DFT results

Compound & Symmetry & System & Theory & Density of states within about 0.2 eV of the Fermi energy [states/eV per atom] \\
\hline
Ti2W & P21/m & (010) surface, 6.7 Å film & HSE & 0.947 \\